compound & symmetry & system & theory & remark & result \\
\hline
IrMgZn & Imma & iridium-site gold, 8.33% Au & HSE12 & - & density of electronic states g(E) within roughly 0.4 eV on either side of the Fermi level 0.298 states/eV per atom \\
Zr5Ga3O & P63/mcm & - & GGA-PBEsol & - & density of electronic states g(E) within roughly 0.4 eV on either side of the Fermi level 0.626 states/eV per atom \\
Au6Pd7Sn3 & P4/mmm & neutral interstitial carbon atom, 32-atom cell & r²SCAN+SOC & - & density of electronic states g(E) within roughly 0.4 eV on either side of the Fermi level 0.347 states/eV per atom \\
As2NbSi2Ti & P4mm & neutral niobium on the titanium site, 24-atom cell & rev-vdW-DF2 & - & density of electronic states g(E) within roughly 0.4 eV on either side of the Fermi level 0.286 states/eV per atom \\
Pd6CuGa & P4/mmm & - & r²SCAN+D3(BJ)-ATM & - & density of electronic states g(E) within roughly 0.4 eV on either side of the Fermi level 0.832 states/eV per atom \\
In3Ir & Cmcm & neutral iridium-site vacancy, 24-atom cell & TM & - & density of electronic states g(E) within roughly 0.4 eV on either side of the Fermi level 0.364 states/eV per atom \\
AlB2-type yttrium diboride & - & yttrium-site platinum, 1 in 18 & GGA-PBEsol & - & density of electronic states g(E) within roughly 0.4 eV on either side of the Fermi level 0.324 states/eV per atom \\
NiRh5S8 & I-4m2 & neutral rhodium-site vacancy (4-fold site), 28-atom cell & rSCAN & - & density of electronic states g(E) within roughly 0.4 eV on either side of the Fermi level 0.650 states/eV per atom \\
NiSi & Pmmn & Al substituting for Si, 6.25% Al & GGA-PBEsol & - & density of electronic states g(E) within roughly 0.4 eV on either side of the Fermi level 0.255 states/eV per atom \\
Y2Ni4GeSb3 & P-4m2 & Sn substituting for Sb (4-fold site), 1 in 12 & r²SCAN+SOC & - & density of electronic states g(E) within roughly 0.4 eV on either side of the Fermi level 0.461 states/eV per atom \\
PdRh4V5 & P4/mmm & rhodium-site nickel (site 1 of 2), 12.5% Ni & GGA-PBEsol & - & density of electronic states g(E) within roughly 0.4 eV on either side of the Fermi level 1.030 states/eV per atom \\
CrRh3 & Pm-3m & Ti substituting for Cr, 1 in 8 & HSE & - & density of electronic states g(E) within roughly 0.4 eV on either side of the Fermi level 0.730 states/eV per atom; spin polarization near EF 18.30 %; total spin magnetic moment of the cell 14.83 Bohr magnetons; maximum local spin moment 3.340 Bohr magnetons \\
C5HfTa5 & C2/m & neutral interstitial nitrogen atom, 33-atom cell & BEEF-vdW & - & density of electronic states g(E) within roughly 0.4 eV on either side of the Fermi level 0.310 states/eV per atom \\
C6Ta3Ti2W & P-1 & neutral tantalum-site vacancy (site 2 of 2), 24-atom cell & r²SCAN & - & density of electronic states g(E) within roughly 0.4 eV on either side of the Fermi level 0.261 states/eV per atom \\
Au7Ag5 & C2/m & Pd substituting for Ag (next to 5 Ag and 7 Au), 1 in 15 & HSE & - & density of electronic states g(E) within roughly 0.4 eV on either side of the Fermi level 0.222 states/eV per atom \\
TiRuIrSn & I-4m2 & Zn substituting for Sn, 1 in 8 & r²SCAN+SOC & - & density of electronic states g(E) within roughly 0.4 eV on either side of the Fermi level 0.364 states/eV per atom \\
Sc2Fe3Ir & R-3m & neutral Fe-on-Sc antisite, 24-atom cell & GGA-PBEsol & - & density of electronic states g(E) within roughly 0.4 eV on either side of the Fermi level 0.934 states/eV per atom; spin polarization near EF -18.57 %; total spin magnetic moment of the cell 23.7 Bohr magnetons; maximum local spin moment 2.891 Bohr magnetons \\
Au4Pt5 & I4/mmm & - & r²SCAN+rVV10 & - & density of electronic states g(E) within roughly 0.4 eV on either side of the Fermi level 0.907 states/eV per atom \\
CoGeTi & P31m & cobalt-site magnesium, 1 in 9 & SOGGA & - & density of electronic states g(E) within roughly 0.4 eV on either side of the Fermi level 0.698 states/eV per atom; spin polarization near EF 0.21 %; total spin magnetic moment of the cell 3.469 Bohr magnetons; maximum local spin moment 0.547 Bohr magnetons \\
GaHfPdRu & I-4m2 & neutral gallium-site vacancy, 32-atom cell & GGA-PBEsol & - & density of electronic states g(E) within roughly 0.4 eV on either side of the Fermi level 0.399 states/eV per atom \\
BaO8P2Sc & P-3m1 & neutral interstitial lithium atom, 36-atom cell & r²SCAN & - & density of electronic states g(E) within roughly 0.4 eV on either side of the Fermi level 0.629 states/eV per atom \\
As3Pd4SbSr2 & P-4m2 & - & mBEEF & - & density of electronic states g(E) within roughly 0.4 eV on either side of the Fermi level 0.477 states/eV per atom \\
Au4CaMgY2 & R-3m & calcium-site zirconium, 1 in 4 & N12 & - & density of electronic states g(E) within roughly 0.4 eV on either side of the Fermi level 0.592 states/eV per atom \\
CuNiPd6 & P4/mmm & nickel-site iridium, 1 in 4 & SOGGA11 & - & density of electronic states g(E) within roughly 0.4 eV on either side of the Fermi level 1.451 states/eV per atom; spin polarization near EF -19.24 %; total spin magnetic moment of the cell 6.137 Bohr magnetons; maximum local spin moment 0.903 Bohr magnetons \\
AuCa2NNi & P4/mmm & neutral gold on the nickel site, 30-atom cell & mBEEF & - & density of electronic states g(E) within roughly 0.4 eV on either side of the Fermi level 0.466 states/eV per atom \\
NiTaTe2 & Pmna & neutral interstitial nickel, 32-atom cell & r²SCAN+rVV10 & - & density of electronic states g(E) within roughly 0.4 eV on either side of the Fermi level 0.445 states/eV per atom \\
HfN2TiZr4 & C2/m & - & OFR2 & - & density of electronic states g(E) within roughly 0.4 eV on either side of the Fermi level 0.647 states/eV per atom \\
Al2AuCaPd & Fmm2 & - & GGA-PBEsol & - & density of electronic states g(E) within roughly 0.4 eV on either side of the Fermi level 0.486 states/eV per atom \\
FePtSc2 & Fm-3m & neutral interstitial oxygen atom, 32-atom cell & GGA-PBEsol & doubtful & density of electronic states g(E) within roughly 0.4 eV on either side of the Fermi level 0.553 states/eV per atom; spin polarization near EF 4.31 %; total spin magnetic moment of the cell 0.290 Bohr magnetons; maximum local spin moment 0.531 Bohr magnetons \\
La3Ir2 & R-3 & - & r²SCAN & - & density of electronic states g(E) within roughly 0.4 eV on either side of the Fermi level 0.770 states/eV per atom \\
NbTe4Zr & C2/m & - & OFR2 & - & density of electronic states g(E) within roughly 0.4 eV on either side of the Fermi level 0.567 states/eV per atom \\
FeNiPt2 & P4/mmm & nickel-site cadmium, 12.5% Cd & HSE & - & density of electronic states g(E) within roughly 0.4 eV on either side of the Fermi level 0.286 states/eV per atom; spin polarization near EF -40.59 %; total spin magnetic moment of the cell 42.85 Bohr magnetons; maximum local spin moment 3.745 Bohr magnetons \\